With r²SCAN, we obtain for SrAg2Se2 in P-3m1, #164 (in the SrAg2S2 lattice) a wavenumber of the lowest-lying optical phonon at the Brillouin zone centre (negative if imaginary) of 65.34 1/cm.
Calculations on Cu2Ga2Sn in P-3m1, #164 with PBEsol yield a wavenumber of the lowest-lying optical phonon at the Brillouin zone centre (negative if imaginary) of 70.54 1/cm.
Calculations on La2Ge2Se in R-3m, #166 (at a pressure of 6 GPa) with r²SCAN yield a wavenumber of the lowest-lying optical phonon at the Brillouin zone centre (negative if imaginary) of 104.1 1/cm.
With rVV10, we obtain for SnMo3S5Te3 in P3m1 a wavenumber of the lowest-lying optical phonon at the Brillouin zone centre (negative if imaginary) of 14.42 1/cm.
With HISS, we obtain for cubic BAs (uniaxially strained by +3% along [001], zero transverse strain) a wavenumber of the lowest-lying optical phonon at the Brillouin zone centre (negative if imaginary) of 719.6 1/cm.
With MACE-MPA-0 (machine-learned potential), we obtain for LaYBi2 in R-3m, #166 (-1% equibiaxial strain in (10-10)) a wavenumber of the lowest-lying optical phonon at the Brillouin zone centre (negative if imaginary) of 81.42 1/cm.
With PET-MAD-S 1.6 (machine-learned potential), we obtain for NbTiSb in P4/nmm a wavenumber of the lowest-lying optical phonon at the Brillouin zone centre (negative if imaginary) of 56.25 1/cm.
Calculations on PbHg2ZnSe4 in Pm, #6 with PET-MAD-S 1.6 (machine-learned potential) yield a wavenumber of the lowest-lying optical phonon at the Brillouin zone centre (negative if imaginary) of 17.08 1/cm.